DFT results

| Formula | Case | Method | Remark | Result |
|---|---|---|---|---|
| interstitial O solute at the asymmetric 52.2° Σ75 (3 -4 0)/(2 -11 10) boundary in fcc Cu | number 69 of 96 candidate sites, most stable first, ranked by a machine-learned force field, solute areal density 1.04 nm⁻² | PBEsol + Landauer transport | the same calculation in r2SCAN missed its lab check on pure metals' clean boundaries; it moved off that site as it relaxed | change in specific resistance relative to the clean grain boundary 0.14 fΩ m²; specific resistance 0.335 fΩ m²; mean electron reflection probability 28.1 %; areal Landauer conductance 0.8401 ×10¹⁵ S/m² |
| S substituting for Ni at the Σ3 (112)[1-10] symmetric tilt grain boundary in CsCl-type NiAl | 4.98 solute atoms per nm² | PBEsol + Landauer transport | the same calculation in r2SCAN missed its lab check on pure metals' clean boundaries; may not be converged | change in specific resistance relative to the clean grain boundary 1.41 fΩ m²; specific resistance 1.69 fΩ m²; mean electron reflection probability 64.0 %; areal Landauer conductance 0.3782 ×10¹⁵ S/m² |
| asymmetric Σ17 GB (1 -5 5)∥(-7 -1 1) in bcc Mo, θ = 61.9°, with C on an interstitial site | number 3 of 64 candidate sites, most stable first, ranked by a machine-learned force field, solute areal density 0.71 nm⁻² | LAK + Landauer transport | the same calculation in r2SCAN missed its lab check on pure metals' clean boundaries | change in specific resistance relative to the clean grain boundary -0.034 fΩ m²; specific resistance 0.991 fΩ m²; 1 − T̄ for electrons incident from the (1 -5 5) grain (T̄ = mean transmission probability) 52.2 %; 1 − T̄ for electrons incident from the (-7 -1 1) grain (T̄ = mean transmission probability) 54.9 %; areal Landauer conductance 0.5405 ×10¹⁵ S/m² |
| Ti at the (11-21)[1-100] symmetric tilt grain boundary in hcp Ru | dopant on Ru site, 2.39 dopant atoms/nm² | LAK + Landauer transport | the same calculation in r2SCAN missed its lab check on pure metals' clean boundaries; may not be converged | change in specific resistance relative to the clean grain boundary 0.118 fΩ m²; specific resistance 0.515 fΩ m²; mean electron reflection probability 44.7 %; areal Landauer conductance 0.8680 ×10¹⁵ S/m² |